Formula  Symmetry  Case  Method  Remark  Result
NiHfSi  Pnma  (210) slab, slab: large  r²SCAN  -  ΔE_H* (r2SCAN) -0.97 eV
L12 MnPt3  Pm-3m  (111) surface  r²SCAN  -  ΔE_H* (r2SCAN) -0.57 eV; ΔE_S* (r2SCAN) -1.60 eV; r2SCAN-calculated ΔΔE_ads(H − S) 1.02 eV
NbSn2  Fddd  (011) surface, slab: large  r²SCAN  -  ΔE_H* (r2SCAN) -0.28 eV; ΔE_S* (r2SCAN) -1.84 eV; r2SCAN-calculated ΔΔE_ads(H − S) 1.56 eV
Ni6GaGe2Sb  Pmc21  (010) surface, slab: large  r²SCAN  -  ΔE_H* (r2SCAN) -0.62 eV; ΔE_Cl* (r2SCAN) -0.97 eV; r2SCAN-calculated ΔΔE_ads(H − Cl) 0.35 eV
Zn₃Ni₄Ge  C2/m  (111) slab, slab: large  r²SCAN  -  ΔE_H* (r2SCAN) -0.63 eV; ΔE_O* (r2SCAN) 0.30 eV; r2SCAN-calculated ΔΔE_ads(H − O) -0.93 eV
AlHfSi  Cmcm  (010) slab, slab: large  r²SCAN  -  ΔE_H* (r2SCAN) 0.06 eV
Ni₂CaSi₂  I4/mmm  (103) slab, slab: large  r²SCAN  -  ΔE_H* (r2SCAN) -0.42 eV; ΔE_N* (r2SCAN) -0.56 eV; r2SCAN-calculated ΔΔE_ads(H − N) 0.14 eV
Sn₁₀In₃Zn₃Ni₈  R3m  (0001) slab, slab: large  r²SCAN  -  ΔE_H* (r2SCAN) -0.12 eV; r2SCAN Ead(CO) -1.14 eV; ΔE(H*) − ΔE(CO*) computed with r2SCAN 1.02 eV
Ru2TaO6  Cmmm  (010) surface, slab: large  r²SCAN  -  ΔE_H* (r2SCAN) 0.14 eV
K2InCr2HfSe8  C2  (100) surface  r²SCAN  -  ΔE_H* (r2SCAN) 0.10 eV; r2SCAN Ead(OH) 0.68 eV; ΔE(H*) − ΔE(OH*) computed with r2SCAN -0.58 eV
antiperovskite ZnCo₃N  -  (100) slab  r²SCAN  -  ΔE_H* (r2SCAN) -0.54 eV
GaMoSi  Fdd2  slab: large  r²SCAN  −0.30 eV and −0.29 eV on other faces  ΔE_H* (r2SCAN) -0.58 eV
Bi₃Rh  Pnma  (001) slab, slab: large  r²SCAN  -  ΔE_H* (r2SCAN) 0.21 eV; r2SCAN Ead(CO) -0.46 eV; ΔE(H*) − ΔE(CO*) computed with r2SCAN 0.66 eV
Au₂Y  I4/mmm  (001) slab, slab: large  r²SCAN  -  ΔE_H* (r2SCAN) -0.19 eV; ΔE_S* (r2SCAN) -1.93 eV; r2SCAN-calculated ΔΔE_ads(H − S) 1.74 eV
CuPt₂Rh  Cmmm  -  r²SCAN  -  ΔE_H* (r2SCAN) -0.58 eV; r2SCAN Ead(OOH) 3.35 eV; ΔE(H*) − ΔE(OOH*) computed with r2SCAN -3.93 eV
SnPt₆Hf  P4/mmm  (001) slab  r²SCAN  -  ΔE_H* (r2SCAN) -0.72 eV; r2SCAN Ead(OH) -0.07 eV; ΔE(H*) − ΔE(OH*) computed with r2SCAN -0.65 eV
Sn₂AuPd₅  P4/mmm  (112) slab  r²SCAN  -  ΔE_H* (r2SCAN) -0.55 eV; ΔE_S* (r2SCAN) -0.94 eV; r2SCAN-calculated ΔΔE_ads(H − S) 0.39 eV
Pt₂Li  P3̄m1  (0001) slab, slab: large  r²SCAN  -  ΔE_H* (r2SCAN) -0.33 eV; r2SCAN Ead(OOH) 4.79 eV; ΔE(H*) − ΔE(OOH*) computed with r2SCAN -5.12 eV
AgPd7S8  P2/m  (11-2) surface, slab: large  r²SCAN  -  ΔE_H* (r2SCAN) -0.30 eV; ΔE_S* (r2SCAN) -0.42 eV; r2SCAN-calculated ΔΔE_ads(H − S) 0.12 eV
AlMn₆Si  P4/mmm  (112) slab, slab: large  r²SCAN  -  ΔE_H* (r2SCAN) -0.81 eV; ΔE_N* (r2SCAN) -0.89 eV; r2SCAN-calculated ΔΔE_ads(H − N) 0.08 eV
Al₂Au₆Cu  Fmmm  (010) slab  r²SCAN  -  ΔE_H* (r2SCAN) 0.03 eV; r2SCAN Ead(CO) -0.47 eV; ΔE(H*) − ΔE(CO*) computed with r2SCAN 0.50 eV
low-temperature phase MnBi  P63/mmc  (11-22) surface, slab: large  r²SCAN  -  ΔE_H* (r2SCAN) 0.21 eV; r2SCAN Ead(CO) -0.77 eV; ΔE(H*) − ΔE(CO*) computed with r2SCAN 0.98 eV
In₃Rh₂  P3̄m1  (0001) slab, slab: large  r²SCAN  -  ΔE_H* (r2SCAN) -0.51 eV; ΔE_S* (r2SCAN) -0.92 eV; r2SCAN-calculated ΔΔE_ads(H − S) 0.41 eV
Ga₂Ta₃N₂  P6̄m2  (0001) slab, slab: large  r²SCAN  -  ΔE_H* (r2SCAN) -0.36 eV
Ni2GaAl  Fm-3m  (110) surface, slab: large  r²SCAN  -  ΔE_H* (r2SCAN) -0.43 eV; r2SCAN Ead(CH₃) 0.80 eV; ΔE(H*) − ΔE(CH₃*) computed with r2SCAN -1.23 eV
Heusler Co2NbAl  Fm-3m  (110) surface, slab: large  r²SCAN  -  ΔE_H* (r2SCAN) -1.00 eV; ΔE_N* (r2SCAN) -2.14 eV; r2SCAN-calculated ΔΔE_ads(H − N) 1.15 eV
ZnNi₃N  Pm3̄m  (100) slab  r²SCAN  -  ΔE_H* (r2SCAN) -0.51 eV
NiCoB₂  Amm2  (111) slab, slab: large  r²SCAN  -  ΔE_H* (r2SCAN) -0.45 eV; ΔE_Cl* (r2SCAN) -0.93 eV; r2SCAN-calculated ΔΔE_ads(H − Cl) 0.48 eV
Pb₂AuPd₅  P4/mmm  (112) slab, slab: large  r²SCAN  -  ΔE_H* (r2SCAN) -0.59 eV; ΔE_S* (r2SCAN) -0.93 eV; r2SCAN-calculated ΔΔE_ads(H − S) 0.34 eV
ordered Pd₂In₀.₅Al₀.₅  Pmc2₁  -  r²SCAN  -  ΔE_H* (r2SCAN) -0.33 eV
MnHfB₄  Cmmm  (131) slab  r²SCAN  -  ΔE_H* (r2SCAN) -1.06 eV; ΔE_N* (r2SCAN) -1.51 eV; r2SCAN-calculated ΔΔE_ads(H − N) 0.45 eV
GaCu₁₂  R3̄  slab: large  r²SCAN  -  ΔE_H* (r2SCAN) -0.36 eV; ΔE_S* (r2SCAN) -1.39 eV; r2SCAN-calculated ΔΔE_ads(H − S) 1.02 eV